Simulation summary

Compound; System; Method; e²qQ/h for ¹¹B [MHz]; η_EFG; Voronoi atomic spin population ρ [electrons]; Site-projected net spin of s character (PAW sphere) [electrons]
hexagonal BN; Al–Al defect pair (Al_B–Al_B), at the measured lattice, charge +1, spin 1/2, about C2 symmetry, nucleus: B with 3 N at 1.42 to 1.47 Å, 2.88 Å from the atom with the most spin, mean of 2 alike; HSE06; 3.77; 0.12; 0.001; -0.001